Computed values

Within HSE06+D3(BJ), PtS$_4$Te in No. 2 (remark: doubtful) is found to have a calculated band gap of 0.5 eV. The (11-20) surface of Sr2NiCu3Si2 in P3m1 (4.1 Å film) was studied in r2SCAN meta-GGA, where its surface energy equals 1.1 J/m2. A P dopant on a S site in ordered WS$_{0.5}$Te$_{1.5}$ in No. 31 (substituted fraction x = 1/4) was studied in SCAN (remark: doubtful: it includes the strain energy of another functional's geometry), where its substitution energy equals 1.4 eV. Within DFT (PBEsol), CoO$_6$RhSr in No. 149 is found to have a density of states within about 0.4 eV of the Fermi level of 0.769 states/eV per atom, a spin polarisation near the Fermi level of -3.29 % and a largest spin moment on one atom of 0.436 μB. Within DFT (PBEsol), GaGeV$_4$ in No. 123 is found to have a density of states within about 0.2 eV of the Fermi level of 0.766 states/eV per atom, a shear modulus (Hill average) of 90.30 GPa, a Young's modulus (Hill average) of 232.7 GPa, an elastic constant C11 of 265.0 GPa, an elastic constant C12 of 165.9 GPa and an elastic constant C13 of 120.3 GPa. A neutral missing Se atom in HfSe in No. 194 (36-site supercell) was studied in r2SCAN meta-GGA, where its density of states within about 0.4 eV of the Fermi level equals 0.357 states/eV per atom. Al$_6$Ga$_{10}$PS$_2$Se$_{13}$ in No. 156 (intermediate pair configuration) was studied in B3LYP (remark: doubtful: it includes the strain energy of another functional's geometry), where its interaction energy of the pair (negative for attraction) equals -0.353 eV. A neutral Mo vacancy (next to 8 Ge and 2 Si) in Mo2SiGe3 in Cm (36-atom cell, from the pure elements) was studied in r2SCAN+SOC (remark: doubtful: it includes the strain energy of another functional's geometry), where its formation energy equals 2.7 eV.